PBEsol predicts that the bcc Mo(110) / 4 atomic planes of CsCl-type NiAl(110) / bcc Mo(110) junction (listed from the bottom up, matched at 6:4:6 surface cells, strained by up to 3.1%, each crystal's close-packed rows turned from the last one's by 16° then 16°) (remark: the same calculation in r2SCAN missed its lab check; an idealized interface) has an adhesion strength as work of adhesion, NiAl to overlying Mo of 3.88 J m-2.

vdW-DF-cx predicts that the B20 CoSi(001) / one sheet of graphene / B20 CoSi(001) junction (listed from the bottom up, matched at 4:15:4 surface cells, strained by up to 1.5%, each crystal's close-packed rows turned from the last one's by 7° then 7°, taking the sheet's zigzag rows) (remark: the same calculation in r2SCAN missed its lab check; an idealized interface; a lower structure may exist) has a work of adhesion (between the lower CoSi and the graphene) of 0.48 J/m².